Task: estimate the r2SCAN meta-GGA result for hexagonal Lu<sub>3</sub>Rh<sub>2</sub>In<sub>3</sub> (P-62m, No. 189) (remark: the crystal is unstable).
Answer: energy released on reaction with solid magnesium 0.10 eV per Mg atom

Q: What does r2SCAN meta-GGA give for SrMg5Sb4 (P-3m1)?
A: The energy released on reaction with solid magnesium is 0.00 eV per Mg atom and the weight gain in the first step of magnesium uptake is 0.0 %.